Computed values

Within r2SCAN + SOC, InAu4Ti3 [P4/mmm, tetragonal] is found to have an orbital moment μL of In for spins parallel to the c axis of 0.001 μB, an orbital moment μL of Au with magnetisation parallel to [110] of -0.001 μB and an orbital moment μL of In with magnetisation parallel to [110] of -0.004 μB. Within r2SCAN + SOC, AlFe6Ge [P4/mmm, tetragonal] is found to have an orbital moment μL of Al for spins parallel to the c axis of -0.002 μB and an orbital contribution to the Al magnetic moment with spins oriented along the a axis of -0.003 μB. Electrons in SrAl12O19 [P63/mmc] was studied in HSE06 + SOC, where its thermopower S with 1e+18 carriers/cm³ at 300 K equals -386 μV/K, its thermopower S with 1e+19 carriers/cm³ at 300 K equals -197 μV/K and its thermopower S with 1e+20 carriers/cm³ at 300 K equals -61 μV/K. Within r2SCAN + SOC, Mg2CrRh9 [P4/mmm] is found to have an orbital moment μL of Cr for spins parallel to the c axis of 0.021 μB and an orbital contribution to the Cr magnetic moment with spins oriented along the a axis of 0.015 μB. Within r2SCAN + SOC, Zn7P10 [Fdd2, orthorhombic] is found to have an undoped thermopower at 900 K with ∇T along a of 151 μV/K and an intrinsic b-axis thermopower at 900 K of -586 μV/K. A substitutional As impurity paired with a substitutional P impurity in carbon (C) [Fd-3m, cubic] was studied in r2SCAN (remark: As_C–P_C(0) is lower with its parts further apart), where its binding energy for As_C (q = 0) + P_C (q = 0) -> (As_C–P_C) (q = 0) (> 0 is attractive) equals -0.07 eV. Within r2SCAN, Fe3Al2Si [P-3m1] is found to have a position of the lowest plasmon resonance of 21.23 eV. Cu2Pt2La3Si4 [Immm, orthorhombic] was studied in r2SCAN, where its electric field gradient Vzz at Pt equals -7.44 ×10²¹ V/m² and its asymmetry parameter of the electric field gradient at Pt equals 0.02. Within HSE06, F substituting for Se in skutterudite Rh2Ge3Se3 (site 18f at 0.02 0.19 0.33) (remark: further charges may be stable) is found to have a (+1/-1) level relative to the valence band maximum of 0.70 eV and a (+1/-1) level's depth below the conduction band minimum of 0.27 eV. Within r2SCAN + SOC, Mn2BaC2 [I4/mmm, tetragonal] is found to have an orbital contribution to the Mn magnetic moment with spins oriented along the a axis of 0.004 μB. Within r2SCAN+rVV10, C9H4Ag2N2O3 [C2/c, monoclinic] is found to have an average H Bader charge of 0.09 e. I-42d ZnSnAs2(101) on I-42d AgGaSe2(101) was studied in r2SCAN+rVV10 with dielectric-dependent hybrid r2SCAN band edges (remark: this method missed its lab check), where its valence band lineup (ZnSnAs2 measured from AgGaSe2) equals 0.59 eV and its conduction band lineup (ZnSnAs2 measured from AgGaSe2) equals -0.39 eV. Within r2SCAN+rVV10 with HSE06 band edges, the CuScO2 (11-20)/AlGaAs2 (001) [zincblende (100)] heterojunction (remark: this method missed its lab check) is found to have a valence band lineup (CuScO2 measured from AlGaAs2) of -2.08 eV and a conduction band lineup (CuScO2 measured from AlGaAs2) of -0.18 eV. Within HSE06, K2N2F [C2/m, monoclinic] is found to have a calculated bandgap of 1.33 eV. CrTi2Ge2 [P4/mbm, tetragonal] was studied in r2SCAN, where its mean spins by Hirshfeld partitioning (Cr) equals 2.59 μB. Within r2SCAN, Ga8Au2Rh [C2/m, monoclinic] is found to have an electric field gradient Vzz at Au of 7.34 ×10²¹ V/m², an asymmetry parameter of the electric field gradient at Au of 0.07, an absolute value of eQV_zz/h at the gold nucleus of 97.1 MHz and a highest Au NQR frequency of 48.6 MHz. a-Sb–Te–Se (18 at.% Sb, 31 at.% Te and 51 at.% Se) was studied in r2SCAN+rVV10, where its average atomic coordination equals 2.305. Within r2SCAN, ekanite (ThCa2Si8O20) (at 300 K) is found to have a phonon thermal conductivity of 1.6 W/mK, an isotopically pure κph of 1.6 W/mK, a κL at 100 nm grain size of 1.6 W/mK, a phonon thermal diffusivity Dph of 0.83 mm²/s and a Cv-weighted anharmonic phonon linewidth as % of frequency of 3.6. Ba12Ag6Ga [Im-3] was studied in r2SCAN, where its net magnetic moment μ equals 0.02 Bohr magnetons per atom. SnSe on BiBrTe was studied in r2SCAN+rVV10 with HSE06 band edges (remark: unreliable, as it has next to no gap), where its conduction band lineup (SnSe measured from BiBrTe) equals 1.414 eV. The 193Ir Mössbauer parameters of IrRuBa2Ge2 [P-4m2, tetragonal] was studied in r2SCAN+rVV10, where its Ir quadrupole splitting equals 2.51 mm/s, its electric field gradient Vzz at Ir equals 16.3 ×10²¹ V/m² and its asymmetry parameter of the electric field gradient at Ir equals 0.00. Within r2SCAN+rVV10, IrSr2Ba [Cm, monoclinic] is found to have an asymmetry parameter of the electric field gradient at Ba of 0.23, an electric field gradient Vzz at Ir of -5.11 ×10²¹ V/m² and an asymmetry parameter of the electric field gradient at Ir of 0.34. Within r2SCAN, IrSr2Si3 [Fmmm, orthorhombic] is found to have an electric field gradient Vzz at Ir of 32.4 ×10²¹ V/m², an asymmetry parameter of the electric field gradient at Ir of 0.02, an absolute value of eQV_zz/h at the iridium nucleus of 640 MHz and a highest Ir NQR frequency of 320 MHz. AuPt4Ca2Ge3 [P-4m2, tetragonal] was studied in r2SCAN, where its absolute value of eQV_zz/h at the gold nucleus equals 54.1 MHz and its highest Au NQR frequency equals 27.1 MHz.